Computed values

Q: What does hybrid DFT (HSE06) give for wurtzite-structure ZnS with 16.7% of its cation sites occupied by Mg (stress-free, one quasi-random Zn40Mg8S48 cell, single domain) (remark: not checked against measurements)?
A: The C11 is 115 GPa, the C12 is 55 GPa, the C13 is 44 GPa, the C33 is 131 GPa and the C44 is 27 GPa.

Task: estimate the r2SCAN+rVV10 result for wurtzite GaN co-doped with Sr (16.7% of cation sites) and Sn (16.7% of cation sites) (stress-free, one quasi-random Ga32Sr8Sn8N48 cell, single domain) (remark: not checked against measurements; the gap is narrow, which makes responses unsure; linear only in small strains).
Answer: C11 237 GPa, C12 110 GPa, C13 88 GPa, C33 234 GPa and C44 59 GPa